crystal, case, theory, remark, result
(101̄0) face of AlN with no preadsorbed species, "etch step SOCl2(g) → Cl (on 1 Al) + SOCl (on 1 Al and 1 N) (SOCl2 breaking its S-Cl bond), 0.93 nm² cell", r2SCAN+rVV10, -, "vacuum-referenced highest occupied eigenvalue of the slab prior to the step -5.84 eV; vacuum-aligned LUMO level of the starting slab -2.73 eV; outward dipole moment of the cell with the products adsorbed, relative to the unreacted surface -0.44 e Å"
clean gold (111) surface, "ordered monolayer of the thiol C4H10S (R-SH → RS* + ½ H2, R = butyl), 3.92 molecules per nm², 2 per cell", r2SCAN+rVV10 on rev-vdW-DF2 geometries, not checked against measurements; without the herringbone reconstruction, work function of the unfunctionalized surface 5.30 eV
"chlorinated monoclinic HfO2(-111), with 9.2 Cl per nm²", "reaction HfI4* → Hf vacancy + HfI4(g) at a top Hf atom (originally bonded to 4 O and 3 Cl), 1.31 nm² cell", ωB97M-V//r2SCAN+rVV10, not checked against measurements; includes the strain of a crowded layer; may include a rearrangement of the surface, etch product desorption energy 1.73 eV
missing oxygen atom near the interface of o-Hf₀.₅Zr₀.₅O₂(100) on a-SiO₂, "0.6 Å into the amorphous SiO2 from interface 1, at a site bonded to 1 Hf + 1 Si, Fermi level at the VBM of orthorhombic Hf0.5Zr0.5O2, against O2 molecules", DFT-HSE06, one site in one model; includes a wider rearrangement of the stack; not converged with the cell's size; not checked against measurements, formation energy for a defect charge of +2 -3.34 eV
the reaction MoO2Br2* → MoOBr2* + O* on Mo(110) precovered with 7.1 NH per nm², 1.12 nm² cell, r2SCAN+rVV10//rev-vdW-DF2, "the same calculation in rev-vdW-DF2 missed its lab check on clean surfaces' barriers; the layer has a lower arrangement that the search missed; the layer rearranges into a higher form than its reference, and a lower one may exist; the search may have missed a lower arrangement of the layer", "apparent activation barrier, referenced to the gas-phase reactant -4.86 eV; change in transition-state energy from the clean surface, with both energies relative to the gas 0.85 eV"
Hf₀.₅Zr₀.₅O₂ (polar orthorhombic Pca2₁) doped with Er on 6.25% of the cation sublattice and charge-balanced by vacancies on 1.56% of O sites, "stress-free, one quasi-random Hf15Zr15Er2O63 cell, single domain, axis 1 the long one and 3 along the polarization as counted from fluorite", DFT-r2SCAN, not checked against measurements, elastic tensor component C44 85 GPa; elastic tensor component C55 77 GPa; elastic tensor component C66 114 GPa
inward diffusion of O at the Si-terminated MnP-type RhSi(011) surface, "axes b < a < c, 1.3 O atoms/nm², from its most stable site up to 2.15 Å deep to that 2.15 to 4.3 Å deep", BEEF-vdW on rescaled rev-vdW-DF2 geometries, not checked against measurements, ZPE-uncorrected overall barrier 0.36 eV
"native oxide of Co metal (wurtzite CoO(0001) model, 5.7 bridging OH groups per nm²)", "reaction Mo(CO)6 → Mo(CO)5* + CO, 1.40 nm² cell", HSE06-D3(BJ)//r2SCAN+rVV10, r2SCAN+rVV10 missed its lab check on barriers, "ETS − EIS, with the adsorbed state as initial state (IS) 1.42 eV; apparent barrier (transition state vs. separated reactants) 0.75 eV"